{"compound": "Ta", "space_group": "Im-3m", "system": "Co on Ta's site at the 1/2⟨111⟩ edge dislocation, Burgers vector 1/2⟨111⟩, line along ⟨112⟩, glide plane (110), one defect per 8.0 Å of line", "method": "DFT-PBEsol", "shortest interatomic distance to Co in the bulk crystal [angstrom]": 2.77, "Löwdin charge of Co in the bulk [e]": 0.42}
{"compound": "GaN (gallium(III) nitride)", "space_group": "P63mc, no. 186", "system": "cobalt on the gallium sublattice at a threading edge dislocation with b = 1/3⟨11-20⟩, Burgers vector 1/3⟨11-20⟩, line along [0001], glide plane (1-100), core structure: 5/7 ring, one defect per 10.4 Å of line", "method": "DFT-r2SCAN", "remark": "an electronic state is unsure", "nearest-neighbour distance of Co in the bulk, charge state -1 [angstrom]": 2.01, "Löwdin charge of Co in the bulk, charge state -1 [e]": 1.22, "Hirshfeld-projected atomic moment of cobalt in the bulk for defect charge -1 [Bohr magnetons]": 2.50}
{"compound": "interstitially incorporated Co in amorphous Ta2O5", "system": "for q = +3, averaged over cells with only the lowest-energy site of each counted", "method": "DFT-r2SCAN", "remark": "this method missed its lab check; a learned potential made the glass", "shortest Co–X distance (X = any atom) [angstrom]": 1.80}
{"compound": "a-SiOC with 9% C and no H, with a single Co interstitial", "system": "for q = 0, averaged over cells with only the lowest-energy site of each counted", "method": "DFT-r2SCAN", "remark": "this method missed its lab check; the glass is a bond-switching model", "shortest Co–X distance (X = any atom) [angstrom]": 1.97}